Calculated properties

According to HSE06+D3, tetragonal vanadyl arsenate (No. 129) (remark: doubtful: two programs disagree under rVV10) has a lowest optical phonon frequency at Γ (imaginary shown as negative) of -57.82 cm⁻¹.
At the DFT-HSE06 level, Cu2SnS3 (Imm2) (-2% biaxial strain in the (001) plane) shows an E_strained − E_unstrained of 4.315 meV per atom and a half-trace of the in-plane stress tensor (compression negative) of -1.706 GPa.
According to r2SCAN+D3(BJ), Zr3Cu3SiGe2 (P-62m) has a volume of 15.7 Å³ per atom.
According to PET-OMat-S (machine-learned potential), NiAs-type PtSn (No. 194) (biaxial ε_∥ = -0.75%, (0001) plane) (remark: without LO-TO splitting) has a maximum zone-center phonon frequency (no LO-TO splitting) of 177 cm⁻¹.
According to DFT-PBEsol, gamma-TiAl (P4/mmm) has an electronic density of states near the Fermi level (within about 0.2 eV) of 0.917 states/eV per atom and an avg. Fermi velocity v_F of 3.632 10⁵ m/s.
At the revTPSS level, HfAu5 (P-62m) shows a formation enthalpy of -0.32 eV/atom.
According to DFT-HSE06, monoclinic Mg3ZnGe2O8 (No. 8) has a calculated electronic band gap of 4.50 eV.
According to SCAN, LuMoN3 (Ama2) (remark: doubtful: it includes the strain energy of another functional's geometry) has a formation enthalpy of -1.06 eV/atom.
At the DFT-HSE06 level, cubic LiMgPtSb (No. 216) shows an electronic density of states near the Fermi level (within about 0.2 eV) of 0.090 states/eV per atom.
At the DFT-r2SCAN level, tetragonal BaIrRhP2 (No. 119) shows a mass per unit volume of 8.257 g/cm³, a mean nearest-neighbor separation of 2.558 Å, a lattice parameter along the a axis of 3.941 Å, a lattice constant c of 12.80 Å and an average nearest-neighbor distance at the 4-coordinate P site of 2.351 Å.
At the DFT-HSE06 level, orthorhombic V6MoRh (No. 65) shows a formation enthalpy of -0.27 eV/atom.
At the DFT-HSE06 level, tetragonal Ta2Ti5 (No. 139) shows a lowest optical phonon frequency at Γ (imaginary shown as negative) of -57.88 cm⁻¹.
According to DFT-HSE06, trigonal manganese ditelluride (No. 164) has a calculated electronic band gap of 0.00 eV.
At the r2SCAN+SOC level, Sr8BaLaZn2 (I4/mmm) shows a volume of 45.6 Å³ per atom.
According to DFT (LDA), tetragonal RuPt3 (No. 139) (at the lattice parameters of RuIr3) has an electronic density of states near the Fermi level (within about 0.2 eV) of 1.189 states/eV per atom and an avg. Fermi velocity v_F of 4.023 10⁵ m/s.
According to TPSS, tetragonal NaLiSe (No. 131) has a formation enthalpy of -1.16 eV/atom.
According to rev-vdW-DF2, tetragonal SrPt2B2N (No. 139) (under 5 GPa) has a calculated electronic band gap of 0.00 eV.
According to vdW-DF-cx, 3R-tantalum diselenide (No. 160) (under 6 GPa) has a lowest optical phonon frequency at Γ (imaginary shown as negative) of 142.5 cm⁻¹.
At the WC level, tetragonal LaYP2 (No. 123) shows an electronic density of states near the Fermi level (within about 0.4 eV) of 0.157 states/eV per atom.
At the r2SCAN+D3(BJ)-ATM+SOC level, HfZrV2Sn2 (Cmcm) (remark: doubtful: the cell and its end members may not have kept one structure) shows an energy of mixing ΔE_mix (reference states: HfVSn and ZrVSn, both in space group I4/mmm) of 0.561 meV per atom.
According to r2SCAN+D3(BJ), triclinic HgGaCl4 (No. 2) has a lattice parameter along the a axis of 6.382 Å, a b of 6.433 Å, a lattice constant c of 9.307 Å, a mass per unit volume of 4.220 g/cm³ and a mean nearest-neighbor separation of 2.240 Å.
According to HISS, tetragonal WRu4Al3 (No. 123) has a calculated electronic band gap of 0.00 eV.
According to optPBE-vdW, rhombohedral CsKNb2O6 (No. 160) has a largest normal-mode wavenumber at the simulation cell's Brillouin-zone center of 822.0 cm⁻¹.
At the DFT (LDA) level, tetragonal KNaZnTe2 (No. 119) shows a lowest optical phonon frequency at Γ (imaginary shown as negative) of 60.46 cm⁻¹.